According to r2SCAN+rVV10, an erbium-for-tungsten substitution (ErW) in 2H-tungsten disulfide (remark: this charge state isn't settled) has a QTAIM charge of the Er atom with the defect in the -1 charge state of 1.64 e.
According to r2SCAN, an erbium-for-hafnium substitution (ErHf) in HZO in P1̄, no. 2 (alloy with ordered site occupancies) has a QTAIM charge of the Er atom with the defect in the +1 charge state of 2.19 e and a QTAIM charge of the Er atom with the defect in the -1 charge state of 2.20 e.
At the r2SCAN level, Er on Ge's site in zinc-blende GeSi in F-43m shows a QTAIM charge of the Er atom with the defect in the +1 charge state of 1.48 e, a QTAIM charge of the Er atom with the defect in the 0 charge state of 1.56 e and a QTAIM charge of the Er atom with the defect in the -1 charge state of 1.57 e.